Compound, Case, Method, Remark, Result
the reaction SiH2I2* → SiHI2* + H* on Si-terminated CoSi2(111) precovered with 16.1 Si per nm², 1.12 nm² cell, rev-vdW-DF2, this method missed its lab check on clean surfaces' barriers, barrier height from the adsorbed reactant to the transition state 0.49 eV; reverse activation barrier from the separately adsorbed products 1.36 eV; energy of the activated complex relative to the reactant in the gas phase -0.02 eV
CH₂NH(ads) → CH₂(ads) + NH(ads) on Al-terminated theta-CuAl₂(001), -, optB88-vdW//rev-vdW-DF2, the same calculation in rev-vdW-DF2 missed its lab check, barrier height from the adsorbed reactant to the transition state 1.38 eV; energy of the activated complex relative to the reactant in the gas phase -1.21 eV
reaction Sc(acac)2* → Sc(acac)* + acac* on Al/Sc-terminated Al3Sc(111), acac: acetylacetonate, optB88-vdW//rev-vdW-DF2, the same calculation in rev-vdW-DF2 missed its lab check; an earlier saddle may be higher, barrier height from the adsorbed reactant to the transition state 0.76 eV
"loss of one O atom from adsorbed HCOOH to the Ni(111) surface, leaving CHOH* and O*", -, RPBE//rev-vdW-DF2, -, barrier height from the adsorbed reactant to the transition state 1.40 eV; energy of the activated complex relative to the reactant in the gas phase 1.34 eV
"loss of one H atom from adsorbed CH₂C(O)CC(C)O to the Mo(321) surface, leaving CHC(O)CC(C)O* and H*", -, r2SCAN+rVV10//rev-vdW-DF2, the same calculation in rev-vdW-DF2 missed its lab check, barrier height from the adsorbed reactant to the transition state 0.40 eV
the reaction SiHOC(CF3)(CHC(CF3)(O))* → SiOC(CF3)(CHC(CF3)(O))* + H* on Rh(111), -, rev-vdW-DF2, this method missed its lab check, barrier height from the adsorbed reactant to the transition state 0.16 eV
the reaction Ni(Me-amd)* → Ni(CH3NC(CH3)NCH2)* + H* on Ni/Si-terminated NiSi(111), "Me-amd: N,N'-dimethylacetamidinate", r2SCAN+rVV10//rev-vdW-DF2, "the same calculation in rev-vdW-DF2 missed its lab check; the barrier may be too low, as DFT didn't follow the whole path", barrier height from the adsorbed reactant to the transition state 1.31 eV
"loss of one F atom from adsorbed SiF₃ to the Ir(211) surface, leaving SiF₂* and F*", -, r2SCAN+rVV10//rev-vdW-DF2, the same calculation in rev-vdW-DF2 missed its lab check, barrier height from the adsorbed reactant to the transition state 0.97 eV
splitting of chemisorbed AlBrI into adsorbed AlBr and an iodine adatom on Al-terminated Al₃Ti(110), -, rev-vdW-DF2, this method missed its lab check; the top lies below the separated reactants or products, barrier height from the adsorbed reactant to the transition state 0.24 eV
MoNF₃* → MoNF₂* + F* on the Mo/N-terminated β-Mo₂N(001) surface, -, rev-vdW-DF2, this method missed its lab check, barrier height from the adsorbed reactant to the transition state 0.80 eV
H transfer from adsorbed CH₂CH to the Si/Ti-terminated C54-TiSi₂(131) surface (unit cell with a < b < c) to give CH₂C* and H*, -, RPBE//rev-vdW-DF2, -, barrier height from the adsorbed reactant to the transition state 0.79 eV
reaction Al(CH3)3* → Al(CH3)2* + CH3* on Al/Ni-terminated NiAl(110) precovered with 2.4 acac per nm², "1.64 nm² cell, acac: acetylacetonate", RPBE//rev-vdW-DF2, "the reactant is unbound in this method, so this means little", barrier height from the adsorbed reactant to the transition state 0.25 eV
"loss of one H atom from adsorbed CHCHCHCC to the Ru(101̄1) surface, leaving CCHCHCC* and H*", -, r2SCAN+rVV10//rev-vdW-DF2, the same calculation in rev-vdW-DF2 missed its lab check, barrier height from the adsorbed reactant to the transition state 0.38 eV
the reaction SiBr2I* → SiBr2* + I* on Si-terminated tetragonal MoSi2(112), -, optB88-vdW//rev-vdW-DF2, the same calculation in rev-vdW-DF2 missed its lab check; the saddle is mainly another motion than the bond's breaking, barrier height from the adsorbed reactant to the transition state 0.16 eV
the reaction CH3CH(CH2)NCHCNC(CH2)CH3* → CH3C(CH2)NCCHN* + CH3CHCH2* on Ni-terminated δ-Ni2Si(100) (axes b < a < c), -, RPBE//rev-vdW-DF2, -, barrier height from the adsorbed reactant to the transition state 1.05 eV
the reaction SiH2CH3* → CH3* + SiH2* on Ru/Si-terminated CsCl-type RuSi(110), -, optB88-vdW//rev-vdW-DF2, the same calculation in rev-vdW-DF2 missed its lab check, barrier height from the adsorbed reactant to the transition state 1.25 eV
ligand dissociation Al(CH₃CH(CH₂)CH₃)2Cl(ad) → Al(CH₃CH(CH₂)CH₃)Cl(ad) + CH₃CH(CH₂)CH₃(ad) on Al₃Ta(110) (Al-terminated), -, optB88-vdW//rev-vdW-DF2, the same calculation in rev-vdW-DF2 missed its lab check; a pose with a barely broken bond is lower; the top lies below the separated reactants or products, barrier height from the adsorbed reactant to the transition state 0.12 eV
the reaction SiH3Cl* → SiH3* + Cl* on Cu(111), -, RPBE//rev-vdW-DF2, "the reactant is unbound in this method, so this means little", barrier height from the adsorbed reactant to the transition state 0.45 eV
splitting of CH₂NH* into CH₂* + NH* on the mixed nitrogen/titanium-terminated TiN(100) surface, -, rev-vdW-DF2, "this method missed its lab check; the barrier may be too low, as DFT didn't follow the whole path", barrier height from the adsorbed reactant to the transition state 1.88 eV; energy of the activated complex relative to the reactant in the gas phase 0.84 eV
the reaction SiF3CH3* → CH3* + SiF3* on Si-terminated tetragonal WSi2(112), -, rev-vdW-DF2, this method missed its lab check, barrier height from the adsorbed reactant to the transition state 1.49 eV; energy of the activated complex relative to the reactant in the gas phase 1.20 eV
"surface reaction AlClI₃_ads → AlClI₂_ads + I_ads on RhAl(110), Al/Rh termination", -, optB88-vdW//rev-vdW-DF2, the same calculation in rev-vdW-DF2 missed its lab check; the saddle is mainly another motion than the bond's breaking; further bonds break past the saddle, barrier height from the adsorbed reactant to the transition state 0.12 eV
surface reaction CH₃C(CH)OH* → CH₃C(CH)O* + H* on the Si-terminated MnP-type RhSi(011) surface (axes b < a < c), -, optB88-vdW//rev-vdW-DF2, the same calculation in rev-vdW-DF2 missed its lab check, barrier height from the adsorbed reactant to the transition state 0.58 eV
splitting of chemisorbed SiH₃Cl into adsorbed SiH₃ and a chlorine adatom on Si-terminated Mo₃Si(110), -, r2SCAN+rVV10//rev-vdW-DF2, the same calculation in rev-vdW-DF2 missed its lab check, barrier height from the adsorbed reactant to the transition state 0.23 eV; energy of the activated complex relative to the reactant in the gas phase -1.46 eV
the reaction SiC* → C* + Si* on Si-terminated PtSi(011) (axes b < a < c), -, RPBE//rev-vdW-DF2, -, barrier height from the adsorbed reactant to the transition state 1.11 eV